r2SCAN run on non-crystalline In-Ga oxide of metal composition In:Ga = 1:2, O atom (bonded to 2 In and 1 Ga; 3.72 Å from the defect) at an O vacancy holding one H (charge -1; as H on metal; the missing O was bonded to 2 In and 1 Ga; nearest metals Ga at 1.6 Å, In at 2.4 Å, In at 2.5 Å, Ga at 3.2 Å and Ga at 3.4 Å) (remark: such values missed their lab check; a learned potential made the glass; metals trap two of the electrons, and in HSE06 such forms are almost never as stable as charge +1; includes a lasting rearrangement of the glass) finished: ¹⁷O quadrupole coupling constant (C_Q) = 5.27 MHz, quadrupolar asymmetry parameter ηQ = 0.34
r²SCAN on HSE06 geometries run on alpha-Al₂O₃, nickel-on-aluminum substitution (Ni(Al)), charge 0, spin 1/2, about C1 symmetry, nucleus: O with 3 Al at 1.88 to 2.00 Å and 1 Ni at 1.89 Å, 1.89 Å from the atom with the most spin finished: ¹⁷O NQCC = -4.89 MHz, Voronoi spin population of the atom = -0.040 electrons
rev-vdW-DF2 on r²SCAN+rVV10 geometries run on one Ga atom on free-standing monolayer 1H-MoSe2 with O in place of one Se of the upper face (remark: not checked against measurements) finished: penetration barrier from above, relative to the landing site = 3.83 eV, ΔE‡ for upward passage through the sheet, relative to the landing site on the lower face = 3.32 eV
optB88-vdW//rev-vdW-DF2 run on scission of surface-bound CH₂NH into surface-bound CH₂ and NH on the Al/Ru termination of RuAl(110) (remark: not checked against measurements) finished: reaction energy for separately adsorbed reactants and products = -0.44 eV
binary-encounter-Bethe (BEB) theory on G0W0 levels//ωB97X-D3(BJ) run on gaseous Rh(CO)3, name: tricarbonylrhodium (remark: not checked against measurements) finished: total ionisation cross section σ_ion for 8 eV electrons = 0.0291 Å², total ionisation cross section σ_ion for 10 eV electrons = 0.520 Å², total ionisation cross section σ_ion for 12 eV electrons = 1.45 Å², total ionisation cross section σ_ion for 15 eV electrons = 2.72 Å², total ionisation cross section σ_ion for 20 eV electrons = 5.42 Å², total ionisation cross section σ_ion for 30 eV electrons = 9.98 Å²
HSE06 ΔSCF on r²SCAN+rVV10 geometries run on Si0.5Ge0.5(100), with OH on each dimer's Si and H on its Ge, on alternate sides of the row, surface Si atom (bonded to 2 Si and Ge, and to O of the adsorbate; 2.8 Å below the adsorbate-free surface's top heavy atom) beside reacted RuO4 (split into O2Ru (on Ge and Si), O (on Si) and O (on Ge and Si)), coverage 0.82 per nm² (remark: its lab check passed, but had no case like this; one random arrangement of the alloy; other products may be lower) finished: EB(Si 2p3/2) (adsorbate-free surface E_vac = 0, calibrated to one experimental line) = 104.84 eV, Si 2p3/2 chemical shift referenced to the substrate's own Si 2p3/2 line = 1.11 eV
harmonic transition-state theory on r²SCAN+rVV10//rev-vdW-DF2 run on decomposition of surface-bound CH₂CHCH to surface-bound C₂H₂ and CH₂ on aluminum-terminated NiAl(100) (remark: the same calculation in rev-vdW-DF2 missed its lab check on barriers) finished: log10 of the forward rate constant in s⁻¹ at 200 °C = 1.1, log10 of the forward rate constant in s⁻¹ at 300 °C = 3.2, log10 of the forward rate constant in s⁻¹ at 400 °C = 4.8, log10(k_rev/s⁻¹) at 300 °C, per site at unit coverages = -1.1
HSE06 run on rutile (TiO₂), osmium-on-titanium substitution (Os(Ti)), charge +1, spin 3/2, about D2h symmetry, nucleus: O with 1 Os at 1.94 Å and 2 Ti at 2.00 to 2.01 Å, 1.94 Å from the atom with the most spin, mean of 4 alike finished: ¹⁷O hyperfine coupling (Axx + Ayy + Azz)/3 = -2.74 MHz, ¹⁷O anisotropic HFCC A_aniso (A∥ = A_iso + 2A_aniso) = 4.23 MHz, ¹⁷O NQCC = -3.55 MHz, electric field gradient asymmetry parameter = 0.86, Voronoi spin population of the atom = 0.147 electrons, local s-channel spin population (PAW-sphere projection) = 0.002 electrons
r²SCAN + T-matrix and Boltzmann transport run on β-Si3N4 (P63/m), K on Si's site, charge -3, K relaxed off the site, like an interstitial beside a vacancy, no free-carrier scattering, 1e20 defects/cm³ (remark: this method missed its lab check on dopants that give free carriers; this method makes the pure crystal's conductivity far too high; rough, as a distortion around the defect is nearly unstable) finished: ⟨τph-def⁻¹⟩ at 2 THz (mass difference only) = 0.020 ns⁻¹, ⟨τph-def⁻¹⟩ at 3 THz (mass difference only) = 0.15 ns⁻¹, ⟨τph-def⁻¹⟩ at 4 THz (mass difference only) = 0.38 ns⁻¹, ⟨τph-def⁻¹⟩ at 6 THz (mass difference only) = 3.1 ns⁻¹, ⟨τph-def⁻¹⟩ at 8 THz (mass difference only) = 9.4 ns⁻¹, ⟨τph-def⁻¹⟩ at 12 THz (mass difference only) = 9.5 ns⁻¹
r2SCAN run on IrSi (Pnma), interstitial I, I takes a site of Si and pushes that atom out, under 1 bar each of HI and H2, if no compound forms (remark: not checked against measurements; the lowest interstitial has a host atom off its site, which may take a high barrier to reach; the small cell strains the interstitial, raising its energy) finished: log10 of the iodine solubility (atoms per host atom) at 100 °C = -86.1, log10 of the iodine solubility (atoms per host atom) at 400 °C = -50.1, log10 of the iodine solubility (atoms per host atom) at 800 °C = -33.3
r2SCAN run on N replacing O near the interface of SiO₂ on the polar Al₀.₂₅Ga₀.₇₅N surfaces, 2.2 Å into amorphous SiO₂ from interface 1 (metal-polar Al₀.₂₅Ga₀.₇₅N(0001)/SiO₂), site bonded to 2 Si (remark: one site in one model; shallow levels aren't counted; includes a wider rearrangement of the stack) finished: stable defect charge at EF − EV = 0, with EV that of Al₀.₂₅Ga₀.₇₅N = 2 e, lowest-energy charge state with the Fermi level at the Al₀.₂₅Ga₀.₇₅N CBM = -1 e
r²SCAN on r²SCAN+rVV10 geometries run on amorphous SiO₂ bearing 2.1 trimethylsiloxy (OSiMe3) groups and 2.1 OH per nm², surface C atom (bonded to 3 H, and to O of the adsorbate; 0.1 Å above the adsorbate-free surface's top heavy atom) beside reacted atomic O (turned into CH3O (with CH3 from the slab, on Si)), adsorption density 0.69 nm⁻² (remark: one small patch, and a learned potential made the glass; the surface is metastable, as it has a lower form; other products may be lower) finished: net Bader charge of the carbon atom in the ground state = 0.62 e, Q_Bader of C (final state, incl. core-hole charge) = -0.56 e
CCSD(T)//ωB97X-D3(BJ) run on gas-phase ion-pair formation e⁻ + GaBr3(NCMe) → GaBr2(NCMe)⁺ + Br⁻ + e⁻, NCMe: acetonitrile (remark: not checked against measurements) finished: thermochemical reaction threshold ΔE(0 K) = 6.73 eV
HSE06 on r²SCAN geometries run on non-crystalline Ga-Zn oxide of metal composition Ga:Zn = 5:1, O atom (bonded to 2 Ga and 1 Zn at 1.83 to 1.92 Å), sample 8, generated by quenching, no defect introduced (remark: such values missed their lab check; a learned potential made the glass) finished: ¹⁷O quadrupole coupling constant (C_Q) = 5.60 MHz
r2SCAN run on zinc-blende AlAs (F-43m), C on As's site next to O on As's site, charge 0, Cs symmetry, local vibrational mode: the highest of 12 found about its light atoms, mainly a stretch of Al-C (remark: further local modes may be missing) finished: harmonic vibrational frequency shift on substituting ¹³C for the defect's ¹²C = -21.7 cm^-1
ωB97X-D3(BJ) run on gas-phase reaction Hf(CH3O)(MeCp)2(CH3) + B(OH)(OSiH3)2 → Hf(OB(OSiH3)2)(CH3O)(MeCp)2 + CH4, second reactant: a molecular model of boron's hydroxyl; surface modeled: silica finished: distance between the newly bonded H and C atoms in the second product = 1.10 Å, H–C Mayer bond order in the second product (new bond) = 1.00
r²SCAN+rVV10 run on TiN(111) terminated by a full NH layer at the next N lattice sites, reaction N-H* + SiH2(NEt2)2 → N-SiH2(NEt2)* + HNEt2 (first ligand exchange), 0.93 nm² surface cell (remark: crowded by its periodic images) finished: zero-point vibrational energy (ZPVE) correction to the barrier height, measured from the adsorbed state = -0.05 eV, ΔE_ZPE of the TS with respect to the separated reactants = -0.04 eV
TASK on r²SCAN+rVV10 geometries run on TaN(110)/FE-Hf₀.₅Zr₀.₅O₂(001) (Pca2_1)/TaN(110) junction at zero bias (short circuit), single-domain ordered-alloy slab with 8 cation planes, rock-salt-structured TaN strained to match it, abrupt contacts, P = 0 for cubic fluorite (remark: the same calculation in r2SCAN+rVV10 missed its lab check; includes any change in the interface's bonding) finished: switching-induced shift of the electron injection barrier (P away from minus toward the electrode) = 0.84 eV
HSE06 run on monoclinic ZrO₂ (P2₁/c), palladium-on-zirconium substitution (Pd(Zr)), charge -3, spin 1/2, about C1 symmetry, nucleus: Zr with 7 O at 1.96 to 2.31 Å, 3.69 Å from the atom with the most spin (remark: hardly checked against measurements for such a metal; the isotropic part is numerically unsure by about 3 MHz; the isotropic part lacks core polarization) finished: smallest-magnitude principal value of the ⁹¹Zr hyperfine tensor = -1.31 MHz, ⁹¹Zr principal hyperfine coupling constant of intermediate magnitude = -2.46 MHz, ⁹¹Zr hyperfine interaction tensor eigenvalue of greatest magnitude = -3.18 MHz
r2SCAN run on O vacancy near the HfO₂-on-Si(001) interface after H addition to the defect, 6.5 Å into amorphous HfO₂ from interface 1, the upper Si(001) face against HfO₂ (remark: one site in one model; not checked against measurements) finished: EB for H relative to H_i 6.9 Å into a-HfO₂ (EF at Si CBM, EB > 0 bound) = 1.75 eV
optB88-vdW on rev-vdW-DF2 geometries run on (111) face of bare platinum, ordered monolayer of the alkyne C14H26 (R-C≡CH → RCC* + ½ H2, R = dodecyl), 3.75 molecules per square nanometre, with 1 in the computational cell (remark: not checked against measurements; noisy by about 0.05 eV) finished: WF of the uncoated surface = 6.00 eV
ωB97M-V//ωB97X-D3(BJ) run on gas-phase ion-pair formation e⁻ + Ru(NMe2)3 → Ru(NMe2)2⁻ + NMe2⁺ (rearranged) + e⁻ (remark: not checked against measurements; far from the other functionals; a ground state's spin is unsure) finished: thermochemical reaction threshold ΔE(0 K) = 7.73 eV
LAK on r²SCAN geometries run on amorphous In-Zn oxide (In:Zn = 1:2), Zn atom (bonded to 4 O; to 5 O without the defect; 3.27 Å from the defect) at interstitial H (charge -1; as H on metal; nearest metals Zn at 1.6 Å, In at 2.2 Å, Zn at 2.4 Å, In at 3.1 Å and Zn at 3.1 Å) (remark: such values missed their lab check; a learned potential made the glass; usually not the lowest form at this charge) finished: ⁶⁷Zn quadrupole coupling constant (C_Q) = 35.1 MHz
PBEsol on r²SCAN geometries run on TiAlN₂ (I4₁/amd), bismuth-on-titanium substitution (Bi(Ti)), ordered alloy (remark: not checked against measurements) finished: defect formation energy of dissolved Bi, chemical potentials fixed by bulk Bi and bulk Ti = 9.70 eV
r²SCAN on r²SCAN+rVV10 geometries run on 2H-MoTe₂ (P63/mmc) substitutionally doped with tantalum to 2.6×10²⁰ cm⁻³ (2% of the molybdenum sites), layered bulk crystal, periodic neutral dopants, pristine r2SCAN+rVV10 cell, no SOC (remark: not checked against measurements) finished: number of delocalised holes introduced per dopant = 1
harmonic transition-state theory on RPBE//rev-vdW-DF2 run on reaction NH₃* + Cl* → NH₂* + HCl* on Rh(211) precovered with 5.6 Cl per nm², surface cell area 1.07 nm² (remark: the layer rearranges into a higher form than its reference, and a lower one may exist) finished: log10 of the forward rate constant in s⁻¹ at 200 °C, per site at unit coverages = -2.1, log10 of the forward rate constant in s⁻¹ at 300 °C, per site at unit coverages = 0.4, log10 of the forward rate constant in s⁻¹ at 400 °C, per site at unit coverages = 2.3, log10(k_rev/s⁻¹) at 300 °C, per site at unit coverages = 9.7
ωB97M-V//ωB97X-D3(BJ) run on gas-phase conversion of Zr(OH)₂Cl₂ to Zr(OH)₃Cl via protonolysis by H₂O with release of HCl finished: Eckart tunneling correction factor for the highest transition state at 100 °C = 1, Eckart tunneling correction factor for the highest transition state at 200 °C = 1, Eckart tunneling correction factor for the highest transition state at 300 °C = 1, Eckart tunneling correction factor for the highest transition state at 400 °C = 1
transition-state theory on r²SCAN+rVV10 run on glassy GeS₂, reaction S-S + H2O → S-OH + H-S of one molecule with one S-S bond, one selected 2.06 Å bond with a low TS, the attacked S bonded to 1 S and 1 Ge, the leaving S bonded to 1 S and 1 Ge at 100° to the bond (remark: not checked against measurements; a learned potential made the glass; other bonds change too; may be several orders of magnitude too high; the highest of 2 saddles; rough, as the saddle's unstable mode wasn't resolved; no tunnelling or back reaction) finished: log10(k/s⁻¹) at 25 °C, with the molecule already next to the bond = -24.3, base-10 logarithm of the per-bond reaction rate in s⁻¹ under equilibrium with the gas phase (p = 1 bar, T = 25 °C) = -24.3
r²SCAN+rVV10 run on amorphous In2O3, reaction In-O + NH3 → In-NH2 + H-O of one molecule with one In-O bond, at one 2.21 Å bond picked for a low transition state, with the attacked In bonded to 5 O, and the leaving O to 4 In at angles of 86°, 94° and 146° to the bond, in the product (remark: a learned potential made the glass; other bonds change too) finished: Bader charge on the attacked In atom = 1.87 e, leaving O Bader charge = -1.34 e, q_Bader(N of the molecule) = -1.37 e, Bader charge q(H) of the transferred atom = 0.63 e
HSE06 on r²SCAN geometries run on amorphous phase of In-Ga-Zn-O with 2:1:3 cation stoichiometry, O atom (bonded to 2 In and 2 Zn at 1.98 to 2.22 Å), sample 7, generated by quenching, no defect introduced (remark: such values missed their lab check; a learned potential made the glass) finished: ¹⁷O quadrupole coupling constant (C_Q) = -2.95 MHz
PBEsol on r²SCAN geometries run on interstitial Ge in phosphosilicate glass, one P to every eight Si, ground-state site in each structural model, averaged over models (remark: not checked against measurements; the glass is a bond-switching model; inside a band) finished: (2+/3+) thermodynamic transition level above the valence band edge = -1.39 eV
r²SCAN on r²SCAN+rVV10 geometries run on GaN(10-10), with one F on each top Ga and one H on each top N, surface F atom (bonded to Ga, and to Hf of the adsorbate; 0.2 Å above the adsorbate-free surface's top heavy atom; one of 2 alike) beside reacted Hf(NMe2)4 (turned into C8H25HfN4 (with H from the slab, on F)), adsorption density 1.01 nm⁻² (remark: other products may be lower) finished: net Bader charge of the fluorine atom in the ground state = -0.78 e, Q_Bader of F (final state, incl. core-hole charge) = -0.03 e, spread of initial-state F 1s binding-energy shifts over like sites (maximum minus minimum) = 0.15 eV